Computed values

We ran r2SCAN on Ni at the Σ5 (210)[001] symmetric tilt grain boundary in bcc Mo (one solute atom per 0.89 nm²) (remark: this method missed its lab check) and found that its segregation energy at the most stable site, relative to a substitutional site in bulk Mo (negative = favorable segregation) is -1.54 eV.